Relaxed structures from a DFT study of C on O's site in MgO (Fm-3m)

They can include metastable forms and reference structures, such as a clean host or a free molecule. Learned potentials proposed many of the starting structures, and made any amorphous part.

A periodic cell (CMg80O79, net moment 2 μB), relaxed in HSE06:
160
Lattice="4.2038 8.4076 -8.4076 8.4076 8.4076 4.2038 8.4076 -8.4076 4.2038" pbc="T T T"
Mg 4.202 6.305 -6.307
O 6.302 6.304 -6.308
Mg 6.29 8.409 -6.325
O 8.41 2.102 -4.204
Mg 10.511 2.098 -4.205
O 2.101 4.205 -4.205
Mg 4.203 4.203 -4.207
O 6.306 4.205 -4.207
Mg 8.406 4.2 -4.205
O 10.515 4.188 -4.201
Mg 10.544 6.229 -4.171
O 4.203 6.306 -4.207
Mg 6.302 6.304 -4.208
O 8.41 6.307 -4.206
O 6.29 8.412 -4.211
Mg 8.332 8.441 -4.24
C 10.51 8.407 -4.205
O 12.609 10.507 -4.203
O 8.366 10.551 -4.213
Mg 10.476 10.585 -4.239
O 10.505 12.627 -4.209
Mg 6.31 0.001 -2.102
O 8.411 0 -2.1
Mg 10.51 -0.001 -2.102
O 12.607 0 -2.106
O 2.1 2.102 -2.107
Mg 4.203 2.106 -2.107
O 6.307 2.106 -2.107
Mg 8.409 2.102 -2.103
O 10.51 2.098 -2.1
Mg 12.61 2.101 -2.103
O 14.704 2.105 -2.109
O 4.205 4.207 -2.108
Mg 6.308 4.21 -2.108
O 8.409 4.201 -2.105
Mg 10.512 4.188 -2.085
O 12.615 4.194 -2.097
Mg 14.713 4.204 -2.103
O 6.307 6.311 -2.109
Mg 8.417 6.311 -2.109
O 10.518 6.263 -2.06
Mg 12.622 6.294 -2.09
O 14.723 6.302 -2.096
O 8.41 8.408 -2.106
O 12.654 8.399 -2.059
Mg 14.729 8.405 -2.084
Mg 8.412 10.505 -2.111
O 10.509 10.508 -2.104
Mg 12.607 10.502 -2.107
O 14.717 10.51 -2.102
Mg 10.508 12.615 -2.099
O 12.609 12.61 -2.104
Mg 14.713 12.611 -2.103
Mg 10.543 8.373 -2.027
Mg 6.306 -2.106 -0.003
O 8.407 -2.1 0.001
Mg 10.508 -2.102 0.001
O 2.09 -0.001 -0.014
Mg 4.188 0.002 -0.017
O 6.303 0.004 -0.015
Mg 8.412 0.001 -0.003
O 10.51 -0.001 0.001
Mg 12.608 0 -0.002
Mg 2.102 2.101 -0.007
O 4.2 2.106 -0.013
Mg 6.304 2.119 -0.017
O 8.408 2.101 -0.003
Mg 10.507 2.098 0.006
O 12.608 2.101 0.002
Mg 14.698 2.118 -0.003
Mg 4.205 4.205 -0.007
O 6.307 4.216 -0.014
Mg 8.408 4.204 -0.001
O 10.509 4.191 0.013
Mg 12.61 4.202 0.006
O 14.704 4.213 0.003
Mg 16.799 4.219 -0.002
Mg 6.308 6.309 -0.008
O 8.408 6.306 0.001
Mg 10.511 6.288 0.016
O 12.615 6.301 0.012
Mg 14.714 6.306 0.005
O 16.816 6.309 0.002
Mg 18.916 6.309 -0.001
Mg 8.404 8.406 0.001
O 10.513 8.403 0.014
Mg 12.628 8.405 0.015
O 14.725 8.408 0.012
Mg 16.819 8.408 0.004
O 18.917 8.407 -0.001
Mg 10.509 10.513 0.002
O 12.611 10.511 0.001
Mg 14.714 10.511 -0.001
Mg 6.272 0.034 2.026
O 4.207 -4.203 2.103
Mg 6.307 -4.208 2.097
O 8.407 -4.207 2.099
Mg 10.509 -4.203 2.098
Mg 4.209 -2.095 2.105
O 6.306 -2.101 2.103
Mg 8.403 -2.098 2.109
O 10.513 -2.101 2.1
Mg 12.613 -2.101 2.097
O 4.161 0.008 2.058
O 8.406 0 2.104
Mg 10.513 -0.002 2.1
O 12.612 0 2.101
Mg 14.71 0.001 2.102
Mg 4.193 2.113 2.089
O 6.298 2.144 2.058
Mg 8.399 2.097 2.107
O 10.508 2.096 2.108
Mg 12.611 2.101 2.105
O 14.711 2.101 2.102
Mg 6.304 4.219 2.084
O 8.407 4.206 2.103
Mg 10.508 4.197 2.107
O 12.611 4.2 2.107
Mg 14.714 4.202 2.104
O 16.816 4.207 2.103
O 6.305 6.309 2.098
Mg 8.407 6.305 2.101
O 10.509 6.301 2.105
Mg 12.613 6.301 2.105
O 14.715 6.305 2.105
Mg 16.816 6.306 2.104
O 18.917 6.307 2.103
O 8.404 8.407 2.098
Mg 10.506 8.406 2.1
O 12.612 8.407 2.101
O 8.407 -6.309 4.2
Mg 8.424 -4.219 4.204
O 10.519 -4.213 4.2
O 8.45 -2.144 4.211
Mg 10.525 -2.118 4.205
O 12.615 -2.101 4.2
Mg 8.484 -0.034 4.238
O 10.525 -0.005 4.209
Mg 12.615 -0.001 4.204
O 14.713 0 4.201
Mg 10.513 2.103 4.207
O 12.613 2.101 4.205
Mg 14.715 2.101 4.201
O 16.816 2.1 4.201
Mg 8.41 4.207 4.203
O 10.509 4.202 4.205
Mg 12.612 4.204 4.206
O 14.714 4.203 4.204
Mg 16.815 4.204 4.203
O 8.406 6.306 4.203
Mg 10.509 6.304 4.203
O 12.612 6.304 4.201
Mg 8.404 8.407 4.198
O 12.608 -4.195 6.299
Mg 12.613 -2.101 6.305
O 12.616 0 6.308
Mg 14.713 0 6.304
Mg 12.614 2.103 6.306
O 14.714 2.1 6.303
Mg 16.815 2.101 6.302

A periodic cell (CMg80O79, charge -1, net moment 1 μB), relaxed in HSE06:
160
Lattice="4.2038 8.4076 -8.4076 8.4076 8.4076 4.2038 8.4076 -8.4076 4.2038" pbc="T T T"
O 8.413 4.195 -6.301
Mg 4.208 6.309 -6.311
Mg 6.338 8.375 -6.298
O 6.307 6.238 -6.238
O 8.476 8.407 -6.237
O 8.412 2.099 -4.206
Mg 10.514 2.101 -4.208
O 12.582 2.132 -4.211
Mg 4.204 4.204 -4.205
O 6.31 4.187 -4.189
Mg 8.411 4.203 -4.203
O 10.506 4.209 -4.203
O 4.197 6.304 -4.197
Mg 6.307 6.293 -4.195
O 8.416 6.299 -4.189
Mg 10.511 6.304 -4.201
O 6.308 8.403 -4.196
Mg 8.419 8.406 -4.194
O 10.529 8.407 -4.183
Mg 12.615 8.407 -4.198
O 8.409 10.512 -4.193
Mg 10.507 10.508 -4.202
O 12.614 10.507 -4.201
O 10.493 12.596 -4.203
Mg 12.6 12.603 -4.203
O 12.544 14.646 -4.205
O 2.102 2.17 -2.171
Mg 6.305 0.002 -2.1
O 8.408 0 -2.103
Mg 10.512 -0.001 -2.105
O 12.58 -0.005 -2.073
Mg 4.2 2.099 -2.098
O 6.319 2.103 -2.105
Mg 8.412 2.101 -2.104
O 10.506 2.101 -2.103
Mg 12.629 2.085 -2.12
O 14.718 2.133 -2.072
O 4.21 4.216 -2.109
Mg 6.308 4.2 -2.1
O 8.413 4.201 -2.102
Mg 10.516 4.199 -2.104
O 12.612 4.208 -2.102
Mg 14.715 4.201 -2.102
O 16.817 4.213 -2.098
O 6.307 6.305 -2.103
Mg 8.411 6.302 -2.101
O 10.514 6.305 -2.099
Mg 12.614 6.303 -2.099
O 14.715 6.307 -2.104
Mg 6.302 8.408 -2.109
O 8.408 8.408 -2.103
Mg 10.514 8.408 -2.096
O 12.618 8.407 -2.099
Mg 14.716 8.407 -2.101
Mg 8.405 10.514 -2.104
O 10.51 10.51 -2.102
Mg 12.613 10.51 -2.099
O 14.717 10.506 -2.102
Mg 10.508 12.616 -2.105
O 12.606 12.599 -2.097
Mg 14.714 12.602 -2.09
Mg 6.302 -2.101 0.002
O 8.404 -2.099 0
Mg 10.508 -2.099 -0.006
C 2.102 0 -0.001
Mg 4.213 0.033 0.032
O 6.316 0.005 0.006
Mg 8.406 0.001 0
O 10.5 0.001 0.006
Mg 12.61 -0.001 -0.006
Mg 2.134 2.111 -0.033
Mg 6.317 2.113 0.001
O 8.412 2.102 -0.001
Mg 10.514 2.101 -0.006
O 12.609 2.102 0.003
Mg 14.713 2.102 -0.004
O 4.273 2.17 0
Mg 4.216 4.213 -0.002
O 6.323 4.219 -0.003
Mg 8.413 4.207 -0.001
O 10.511 4.196 -0.008
Mg 12.612 4.204 -0.001
O 14.712 4.212 0.006
Mg 16.811 4.201 -0.001
Mg 6.31 6.307 -0.003
O 8.408 6.303 -0.012
Mg 10.511 6.306 0.002
O 12.615 6.305 -0.004
Mg 14.71 6.307 0.004
O 16.812 6.306 -0.001
Mg 18.907 6.294 -0.003
Mg 8.397 8.409 -0.012
O 10.508 8.412 -0.009
Mg 12.614 8.409 0.004
O 14.724 8.407 -0.007
Mg 16.818 8.407 -0.002
O 18.908 8.403 -0.008
Mg 10.509 10.522 -0.01
O 12.619 10.512 -0.008
Mg 14.716 10.506 0.005
O 8.34 8.408 2.031
Mg 6.306 -4.204 2.101
O 8.403 -4.194 2.096
Mg 10.51 -4.194 2.088
Mg 4.2 -2.098 2.1
O 6.315 -2.106 2.109
Mg 8.406 -2.103 2.102
O 10.507 -2.098 2.1
Mg 12.611 -2.102 2.097
Mg 6.315 0.001 2.115
O 8.411 0 2.107
Mg 10.508 0.001 2.099
O 12.606 0 2.097
Mg 4.201 2.097 2.097
O 6.319 2.107 2.11
Mg 8.409 2.104 2.102
O 10.509 2.101 2.102
Mg 12.61 2.104 2.098
O 14.71 2.103 2.098
Mg 6.306 4.204 2.101
O 8.407 4.195 2.096
Mg 10.509 4.207 2.101
O 12.612 4.2 2.1
Mg 14.708 4.209 2.102
O 16.811 4.207 2.1
O 6.293 6.301 2.093
Mg 8.411 6.31 2.105
O 10.506 6.275 2.07
Mg 12.595 6.323 2.118
O 14.717 6.307 2.102
Mg 16.812 6.307 2.102
O 18.905 6.305 2.103
Mg 10.478 8.44 2.092
O 12.644 8.413 2.072
Mg 8.409 -4.208 4.201
O 10.514 -4.195 4.198
O 8.412 -2.102 4.206
Mg 10.51 -2.105 4.202
O 12.61 -2.099 4.199
O 10.51 0 4.203
Mg 12.609 0.001 4.197
O 14.695 0.001 4.182
Mg 10.51 2.105 4.204
O 12.609 2.102 4.2
Mg 14.713 2.104 4.2
O 16.808 2.109 4.188
O 10.506 4.195 4.208
Mg 12.611 4.208 4.205
O 14.717 4.199 4.201
Mg 16.813 4.205 4.201
O 18.914 4.221 4.187
Mg 10.478 6.297 4.235
O 12.642 6.276 4.209
Mg 8.399 8.375 4.17
Mg 12.611 -2.104 6.304
O 12.61 0 6.299
Mg 14.705 -0.001 6.291
Mg 12.614 2.103 6.304
O 14.705 2.106 6.298
Mg 16.82 2.098 6.306

A periodic cell (CMg80O79, charge -2), relaxed in HSE06:
160
Lattice="4.2038 8.4076 -8.4076 8.4076 8.4076 4.2038 8.4076 -8.4076 4.2038" pbc="T T T"
Mg 6.305 8.408 -6.353
Mg 4.219 6.322 -6.323
O 6.305 6.227 -6.227
O 8.487 8.408 -6.224
O 8.41 2.101 -4.207
Mg 10.508 2.106 -4.207
O 12.532 2.181 -4.206
Mg 4.204 4.204 -4.205
O 6.309 4.185 -4.187
Mg 8.405 4.209 -4.207
O 10.492 4.223 -4.202
O 4.194 6.301 -4.19
Mg 6.304 6.302 -4.203
O 8.412 6.302 -4.187
Mg 10.504 6.308 -4.204
O 12.615 6.309 -4.2
O 6.302 8.408 -4.192
Mg 8.409 8.408 -4.201
O 10.531 8.408 -4.179
Mg 12.612 8.408 -4.198
O 8.412 10.514 -4.187
Mg 10.504 10.507 -4.204
O 12.615 10.506 -4.2
O 10.492 12.593 -4.202
O 12.532 14.634 -4.206
O 2.103 2.181 -2.183
Mg 6.31 0 -2.103
O 8.408 0 -2.103
Mg 10.506 0 -2.102
Mg 4.19 2.086 -2.087
O 6.324 2.106 -2.107
Mg 8.408 2.105 -2.103
O 10.492 2.106 -2.098
Mg 12.626 2.086 -2.119
O 4.211 4.218 -2.108
Mg 6.304 4.199 -2.1
O 8.408 4.204 -2.103
Mg 10.512 4.199 -2.106
O 12.605 4.218 -2.097
Mg 14.714 4.204 -2.099
O 16.821 4.218 -2.096
O 6.304 6.307 -2.104
Mg 8.408 6.303 -2.103
O 10.512 6.307 -2.101
Mg 12.613 6.303 -2.099
O 14.718 6.309 -2.105
Mg 6.303 8.408 -2.11
O 8.408 8.408 -2.103
Mg 10.513 8.408 -2.095
O 12.622 8.408 -2.102
Mg 14.72 8.408 -2.103
Mg 8.408 10.512 -2.103
O 10.512 10.509 -2.101
Mg 12.613 10.512 -2.099
O 14.718 10.506 -2.106
Mg 10.512 12.617 -2.106
O 12.605 12.597 -2.097
Mg 14.714 12.611 -2.099
O 16.821 12.597 -2.096
O 12.53 0 -2.024
O 14.713 2.181 -2.023
Mg 6.308 -2.105 0.001
O 8.407 -2.101 0.001
Mg 10.51 -2.1 -0.007
Mg 0.047 0 -0.002
C 2.102 0 -0.001
Mg 4.158 0 0
O 6.319 0 0.003
Mg 8.401 0 0.002
O 10.485 0 0.02
Mg 12.606 0 -0.001
Mg 2.102 2.055 -0.001
Mg 6.308 2.106 0.001
O 8.407 2.101 0.001
Mg 10.51 2.1 -0.007
O 12.601 2.107 0.013
Mg 14.712 2.106 0.001
O 4.284 2.181 0
Mg 4.208 4.204 -0.001
O 6.324 4.223 -0.003
Mg 8.411 4.209 0.001
O 10.508 4.185 -0.019
Mg 12.612 4.204 -0.001
O 14.716 4.223 0.017
Mg 16.813 4.199 -0.003
Mg 6.312 6.308 -0.001
O 8.404 6.302 -0.019
Mg 10.512 6.302 -0.002
O 12.623 6.301 -0.015
Mg 14.714 6.308 0.005
O 16.817 6.307 -0.003
Mg 18.916 6.302 -0.003
Mg 8.408 8.408 -0.004
O 10.514 8.408 -0.013
Mg 12.618 8.408 0
O 14.739 8.408 -0.022
Mg 16.823 8.408 -0.004
O 18.905 8.408 -0.005
Mg 10.512 10.513 -0.002
O 12.623 10.514 -0.015
Mg 14.714 10.507 0.005
O 10.511 6.227 2.021
O 8.329 8.408 2.019
O 12.694 8.408 2.022
Mg 6.306 -4.204 2.101
O 8.402 -4.189 2.095
Mg 10.51 -4.203 2.097
Mg 4.188 -2.086 2.087
O 6.32 -2.107 2.112
Mg 8.405 -2.105 2.102
O 10.505 -2.098 2.104
Mg 12.611 -2.105 2.098
Mg 6.306 0 2.107
O 8.407 0 2.111
Mg 10.504 0 2.101
O 12.602 0 2.1
Mg 4.188 2.086 2.087
O 6.32 2.107 2.112
Mg 8.405 2.105 2.102
O 10.505 2.098 2.104
Mg 12.611 2.105 2.098
O 14.712 2.101 2.1
Mg 6.306 4.204 2.101
O 8.402 4.19 2.094
Mg 10.51 4.203 2.097
O 12.619 4.19 2.095
Mg 14.712 4.209 2.104
O 16.816 4.204 2.101
O 6.292 6.301 2.091
Mg 8.424 6.322 2.116
Mg 12.597 6.322 2.117
O 14.732 6.302 2.097
Mg 16.816 6.303 2.101
O 18.9 6.302 2.105
Mg 10.511 8.408 2.148
Mg 8.404 -4.203 4.203
O 10.51 -4.192 4.203
Mg 10.51 -2.108 4.203
O 12.609 -2.098 4.198
O 10.51 0 4.203
Mg 12.612 0 4.197
O 14.693 0 4.178
Mg 10.51 2.109 4.203
O 12.609 2.098 4.198
Mg 14.72 2.1 4.203
O 16.811 2.106 4.185
Mg 8.404 4.203 4.203
O 10.51 4.192 4.203
Mg 12.616 4.203 4.203
O 14.732 4.185 4.201
Mg 16.819 4.199 4.205
O 18.915 4.223 4.185
O 12.692 6.227 4.204
Mg 10.51 6.353 4.203
Mg 12.615 -2.105 6.304
O 12.613 0 6.295
Mg 14.714 0 6.299
Mg 12.615 2.105 6.304
O 14.7 2.107 6.294
Mg 16.832 2.086 6.32
